Computed values

Arsenic-site sulfur (next to 2 Ge and 1 Si) in a sheet of Ge3Si3P4As2 (25% S) was studied in PBEsol, where its height between the outermost atoms equals 5.136 Å, its mean distance from the doped site to its 3 nearest neighbours equals 2.332 Å and its change in area per atom equals -0.256 %. HfSiC2 (P3m1) was studied in MS2, where its theoretical widest gap near the Fermi level equals 0.918 eV and its theoretical gap between filled and empty levels equals 0.918 eV. Within PBEsol, the (10-10) surface of wurtzite InAs (P63mc) (14.9 Å film) is found to have an ionization energy of 4.87 eV. When InAs (F-43m) is measured, the ionisation energy is 5.3 eV (photoemission threshold). A sheet of BeSiCTe (R3m) (3 layers) was studied in PBE+D3(BJ), where its cleavage energy equals 0.65 J/m². Sn2S3Se (P21/m) was studied in r²SCAN+D3(BJ), where its lattice constant a equals 8.778 Å, its lattice constant b equals 3.702 Å, its lattice constant c equals 8.847 Å, its density equals 4.773 g/cm³, its mean distance to the nearest neighbour equals 2.580 Å and its β of the conventional cell equals 93.20 °. A neutral Li vacancy (site 1 of 2) in LiO (P-62m) (36-atom cell, Li-rich) was studied in PBE (remark: doubtful: it includes the strain energy of another functional's geometry), where its formation energy equals 3.10 eV. Within PBE+SOC, Hg2AsI (R3m) is found to have a density of states within about 0.4 eV of the Fermi level of 0.102 states/eV per atom. Within PBE+D3(BJ), a (11-20)-oriented surface of BiP (R3m) (12.2 Å film) (remark: doubtful: it includes the strain energy of another functional's geometry) is found to have a surface energy of 0.84 J/m². A (010)-oriented surface of polar orthorhombic ZrO2 (10.1 Å film) was studied in LDA, where its ionization energy equals 7.17 eV. A neutral Ru vacancy in WRuN (P4/nmm) (24-atom cell, from the pure elements) was studied in MACE-MPA-0 (machine-learned potential), where its formation energy equals 1.29 eV. A (111)-oriented surface of Ru2P (Fm-3m) (6.3 Å film) was studied in r²SCAN, where its density of states within about 0.2 eV of the Fermi level equals 1.340 states/eV per atom. Sn3S2Se4 (R3) was studied in PBE+D3(BJ), where its lattice constant a equals 6.551 Å, its lattice constant c equals 17.84 Å, its density equals 5.529 g/cm³, its mean distance to the nearest neighbour equals 2.654 Å and its mean spacing of the layers equals 5.948 Å. A (11-20)-oriented surface of CdZnS2 (R3m) (8.0 Å film) was studied in HSE06@PBE, where its theoretical band gap equals 2.93 eV. Within LDA, niobium-site tantalum in hexagonal NbB2 (under +1.2% of biaxial strain in the (0001) plane, 1 in 8) is found to have a density of states within about 0.4 eV of the Fermi level of 0.315 states/eV per atom. A freestanding sheet of Hf2ZrSeS5 was studied in PBEsol, where its mean distance to the nearest neighbour equals 2.539 Å, its height between the outermost atoms equals 3.282 Å, its lattice constant a equals 7.259 Å, its lattice constant b equals 9.577 Å, its mean distance from S to its 3 nearest neighbours equals 2.532 Å and its mean distance from Se to its 3 nearest neighbours equals 2.673 Å. Within PBEsol, Ga2Al2SbAs3 (R3m) is found to have a hole mass (harmonic mean over directions) of 0.092 m_e and an energy of mixing from GaAlSb2 and GaAlAs2 in the R3m structure of 26.45 meV/atom. A freestanding sheet of AlN was studied in PBE, where its mean distance to the nearest neighbour equals 1.810 Å, its height between the outermost atoms equals 0.000 Å and its mean distance from Al to its 3 nearest neighbours equals 1.810 Å. A (010)-oriented surface of NiCu5 (Cmmm) (5.3 Å film) was studied in EAM (force field), where its surface energy equals 1.50 J/m². A neutral H interstitial in GeSi4C (Imm2) (30-atom cell) was studied in LDA, where its largest shift of a host atom equals 0.923 Å. Within PBEsol, FePtSi4 (R-3m) is found to have a density of states within about 0.2 eV of the Fermi level of 0.437 states/eV per atom. A freestanding sheet of SbGaSe2Te (R3m) (1 layer) was studied in SevenNet-0 (machine-learned potential) (remark: doubtful: it includes the strain energy of another functional's geometry), where its cleavage energy equals -0.14 J/m². A (11-20)-oriented surface of TiAl4 (R-3m) (8.8 Å film) was studied in PBEsol, where its density of states within about 0.2 eV of the Fermi level equals 0.722 states/eV per atom. Silicon-site antimony (next to 2 Ge, 3 Si and 5 W) in W3Ge2Si4 (C2/m) (1 in 12) was studied in r²SCAN+SOC, where its density of states within about 0.4 eV of the Fermi level equals 0.178 states/eV per atom. Within MACE-MPA-0 (machine-learned potential), Ba substituting for La in LaYScAlO6 (R3) (1 in 4) is found to have a substitution energy of 3.31 eV.